[rev-vdW-DF2] bare (110) surface of NiAl, ordered monolayer of the phosphonic acid C11H25O3P (R-PO(OH)2 → RPO3H* + ½ H2, R = undecyl) (remark: not checked against measurements; a small difference, which magnifies errors): reaction energy per added molecule (on going from 3.46 to 4.33 per nm², negative if favourable) = -3.7 eV